First-principles data

Q: What does transition-state theory on rev-vdW-DF2//r2SCAN+rVV10 give for the reaction O-GaEt2* + H2O → O-GaEt(OH)* + C2H6 (co-reactant's ligand exchange; following O-H* + GaEt3 → O-GaEt2* + C2H6; the grafted Ga is bonded to one O and one OH of the surface) on SiO2(101) surface (α-cristobalite) bearing 4.9 OH/nm² as single silanols (1.63 nm² slab cell) (remark: r2SCAN+rVV10 missed its lab check on barriers)?
A: The log10 of the gas-surface reaction rate in s⁻¹ per free site at a reactant gas pressure of 1 Torr and 100 °C is -1.9, the log10 of the gas-surface reaction rate in s⁻¹ per free site at a reactant gas pressure of 1 Torr and 200 °C is -1.3, the log10 of the gas-surface reaction rate in s⁻¹ per free site at a reactant gas pressure of 1 Torr and 300 °C is -0.8, the log10 of the gas-surface reaction rate in s⁻¹ per free site at a reactant gas pressure of 1 Torr and 400 °C is -0.5, the lg(k/s⁻¹), adsorbed state → TS, at 100 °C is -1.2 and the lg(k/s⁻¹), adsorbed state → TS, at 200 °C is 1.6.

Task: estimate the transition-state theory on HSE06-D3(BJ)//r2SCAN+rVV10 result for the reaction SiH4(g) + H* → SiH3* + H2(g) (exchange with a surface group; the molecule's Si atom gives one of its own H atoms to the leaving group, and takes the surface's) at a surface Si atom on H-covered Si(001)-2×1, strained by −1.5% in its plane (2.29 nm² slab cell) (remark: not checked against measurements).
Answer: log10 of the gas-surface reaction rate in s⁻¹ per free site at a reactant gas pressure of 1 Torr and 400 °C -10.9, log10 of the gas-surface reaction rate in s⁻¹ per free site at a reactant gas pressure of 1 Torr and 600 °C -7.0, log10 of the gas-surface reaction rate in s⁻¹ per free site at a reactant gas pressure of 1 Torr and 800 °C -4.6, log10 of the gas-surface reaction rate in s⁻¹ per free site at a reactant gas pressure of 1 Torr and 1000 °C -2.8, lg(k/s⁻¹), adsorbed state → TS, at 400 °C -3.9 and lg(k/s⁻¹), adsorbed state → TS, at 600 °C 0.2